* non-crystalline Ga-Zn oxide of metal composition Ga:Zn = 1:1, O atom (bonded to 1 Ga and 2 Zn; to 1 Ga and 3 Zn without the defect; 2.71 Å from the defect) at an O vacancy (charge +2; the missing O was bonded to 2 Ga and 1 Zn; nearest metals Zn at 2.1 Å, Ga at 2.1 Å, Ga at 2.5 Å, Ga at 3.1 Å and Ga at 3.7 Å): r2SCAN (remark: such values missed their lab check; a learned potential made the glass; includes a lasting rearrangement of the glass) ¹⁷O quadrupolar coupling constant C_Q 4.60 MHz, EFG asymmetry parameter η 0.86
* am-Ga2O3, O atom (bonded to 3 Ga; 3.04 Å from the defect) at an O vacancy (charge 0; the missing O was bonded to 3 Ga; nearest metals Ga at 1.4 Å, Ga at 1.7 Å, Ga at 2.3 Å, Ga at 3.0 Å and Ga at 3.6 Å): HSE06 on r²SCAN geometries (remark: such values missed their lab check; a learned potential made the glass) ¹⁷O quadrupolar coupling constant C_Q 6.31 MHz
* non-crystalline Ga-Zn oxide of metal composition Ga:Zn = 2:1, O atom (bonded to 3 Ga; 3.49 Å from the defect) at an O vacancy (charge +2; the missing O was bonded to 2 Ga and 2 Zn; nearest metals Ga at 2.1 Å, Zn at 2.2 Å, Ga at 2.4 Å, Ga at 3.5 Å and Zn at 3.5 Å): HSE06 on r²SCAN geometries (remark: such values missed their lab check; a learned potential made the glass; includes a lasting rearrangement of the glass) ¹⁷O quadrupolar coupling constant C_Q 4.97 MHz
* amorphous In-Zn oxide (In:Zn = 1:3), O atom (bonded to 1 In and 3 Zn; 2.93 Å from the defect) at an O vacancy (charge +2; the missing O was bonded to 1 In and 3 Zn; nearest metals Zn at 2.4 Å, In at 2.4 Å, Zn at 2.5 Å, Zn at 2.7 Å and Zn at 2.9 Å): HSE06 on r²SCAN geometries (remark: such values missed their lab check; a learned potential made the glass) ¹⁷O quadrupolar coupling constant C_Q -3.31 MHz